First-principles data

AgZn5 (F-43m) / GGA-PBEsol / enthalpy of formation: 0.0 eV/atom
Sn3Sb (I-42d) / AM05 / DOS near EF (about ±0.2 eV): 0.475 states/eV per atom